Computed values

- iron monoboride (space group No. 141), (112) surface, top layer B, then Fe: r2SCAN workfunction 5.03 eV [lab value: FeB (Pnma): work function = 3.6 eV]
- ZnPt₂AuO₆ (space group No. 65), (110) surface, top layer O, then PtAu: r2SCAN workfunction 5.68 eV
- YIrIn₅ (space group No. 123), (100) surface, top layer 3 In, then YIrIn₂: r2SCAN workfunction 4.45 eV
- B2 CaPd, (100) surface, top layer Ca, then Pd: r2SCAN workfunction 3.10 eV
- Ti4NiIr3 (space group I4/mmm), (101) surface, ending in half a plane of Ni over Ti: r2SCAN workfunction 3.85 eV
- LaScGa2Al2 (space group P-3m1), (10-10) surface, ending in GaAl over LaSc: r2SCAN workfunction 4.43 eV
- AgCoTe4 (space group C2/m), (20-1) surface, ending in half a plane of Ag over Te: r²SCAN+rVV10 workfunction 4.38 eV
- BaAu₂P₄ (space group No. 70), (012) surface, top layer Au, then P: r2SCAN workfunction 4.55 eV
- Ba2Ir3O9 (space group I23), (110) surface, ending in O over O and Ir: r2SCAN workfunction 4.71 eV
- Mg10Ir19B16 (space group I-43m), (110) surface, ending in 2 Ir over B, Ir2B2 and MgIr2B: r2SCAN workfunction 4.48 eV
- AgCuSnTe₃ (space group No. 11), (001) surface, top layer AgTe₂, then Sn: r²SCAN+rVV10 workfunction 4.59 eV
- V5B6 (space group Cmmm), (131) surface, ending in B over V2B2: r2SCAN workfunction 4.67 eV
- Co₂TaAl (space group No. 225), (110) surface, top layer Co₂TaAl, then Co₂TaAl: r2SCAN workfunction 4.63 eV
- Zr₃AlC₂ MAX phase, (0001) surface, top layer Al, then Zr: r2SCAN workfunction 4.34 eV
- Ag₃AuF₁₂ (space group No. 2), (010) surface, top layer Ag₂F₂, then 2 F: r2SCAN (remark: The work function lies outside the usual range, so it may be wrong) workfunction 6.32 eV
- ordered CaIn₀.₅Ga₀.₅N (space group No. 99), (001) surface, top layer Ca, then N and Ga: r2SCAN workfunction 1.90 eV
- CrV₃Se₆ (space group No. 2), (031̄) surface, top layer CrV₃Se₆, then CrV₃Se₆: r2SCAN workfunction 5.27 eV
- YAu2 (space group I4/mmm), (110) surface, ending in YAu2 over YAu2: r2SCAN workfunction 3.76 eV
- B19 MoRh (space group No. 51), (100) surface, top layer MoRh, then MoRh: r2SCAN workfunction 4.67 eV
- Mg₁₇GaAl₁₁ (space group No. 8), (001) surface, top layer 2 Mg, then 2 Al, Mg, 2 Mg, Mg and 3 Al: r2SCAN workfunction 3.77 eV
- Hf₄N (space group No. 221), (111) surface, top layer N, then 4 Hf: r2SCAN workfunction 4.30 eV
- Y₄CON₂ (space group No. 139), (001) surface, top layer Y₂CO, then Y₂N₂: r2SCAN workfunction 2.86 eV
- LaIr3 (space group R-3m), (01-12) surface, ending in 3 Ir over La: r2SCAN workfunction 4.02 eV
- rock salt mercury selenide, (110) surface, top layer HgSe, then HgSe: r2SCAN workfunction 5.26 eV